{"compound": "Ti₅Co₃", "space_group": "P4/mmm", "method": "r2SCAN", "magnetic moment per atom [μ_B/atom]": 0.24}
{"compound": "Pd12Pt3Al", "space_group": "P4/mmm", "method": "r2SCAN", "magnetic moment per atom [μ_B/atom]": 0.16}
{"compound": "Y₂MnO₂Se₂", "space_group": "Cmc2₁", "method": "r2SCAN", "magnetic moment per atom [μ_B/atom]": 0.00}
{"compound": "C₂₄H₂₀CuN₁₄O₆", "space_group": "P1̄", "method": "r²SCAN+rVV10", "magnetic moment per atom [μ_B/atom]": 0.02}
{"compound": "CsVHP₃O₁₀", "space_group": "C2/c", "method": "r²SCAN+U", "magnetic moment per atom [μ_B/atom]": 0.00}
{"compound": "Ni₄Zn", "space_group": "I4/m", "method": "r2SCAN", "magnetic moment per atom [μ_B/atom]": 0.43}
{"compound": "Cr₃Rh₅", "space_group": "Amm2", "method": "r2SCAN", "magnetic moment per atom [μ_B/atom]": 0.22}
{"compound": "Ag5Cu3(PO4)4", "space_group": "C2/c", "method": "r2SCAN", "magnetic moment per atom [μ_B/atom]": 0.00}
{"compound": "Mn6Rh5Au", "space_group": "Immm", "method": "r2SCAN", "magnetic moment per atom [μ_B/atom]": 0.00}
{"compound": "Zr₃NbFe₄", "space_group": "P4/mmm", "method": "r2SCAN", "magnetic moment per atom [μ_B/atom]": 0.00}
{"compound": "K₄IrO₅", "space_group": "I4", "method": "r2SCAN", "magnetic moment per atom [μ_B/atom]": 0.00}
{"compound": "NaBaEuSi₃O₉", "space_group": "P2₁2₁2₁", "method": "r2SCAN", "magnetic moment per atom [μ_B/atom]": 0.40}
{"compound": "Ba₂ThPuO₆", "space_group": "I4/m", "method": "r2SCAN", "magnetic moment per atom [μ_B/atom]": 0.00}
{"compound": "Al2Np2O5", "space_group": "P4/mmm", "method": "r²SCAN+U", "magnetic moment per atom [μ_B/atom]": 0.00}
{"compound": "Cs2PuBr5Cl", "space_group": "Cm", "method": "r²SCAN+U", "magnetic moment per atom [μ_B/atom]": 0.00}
{"compound": "Ra₂PuSnO₆", "space_group": "Fm3̄m", "method": "r2SCAN", "magnetic moment per atom [μ_B/atom]": 0.00}